bare Si(100), with buckled dimers (p(2×2)) versus amorphous Si2N2O with 1.7 NH2, 3.4 OH and 3.4 NH per nm², initial uptake of Si2H6 with no inhibitor, precursor pressure at the surface 10 Pa by transition-state theory on rev-vdW-DF2//r2SCAN+rVV10 (no better than guessing on published processes) (remark: this method missed its lab check on sticking probabilities; first steps on ideal surfaces, not a film's selectivity; one patch of a glass that a learned potential made; the limits are for a further step that takes 1 s or no time; the slab has a lower form; this approach missed its lab check on selectivity) → lower limit of log₁₀[r_uptake(bare Si)/r_uptake(Si2N2O)] at 500 °C 5.9, lower limit of log₁₀[r_uptake(bare Si)/r_uptake(Si2N2O)] at 600 °C 5.3, log10 uptake rate ratio (bare Si/Si2N2O, 500 °C, upper bound) 7.9, log10 uptake rate ratio (bare Si/Si2N2O, 600 °C, upper bound) 6.9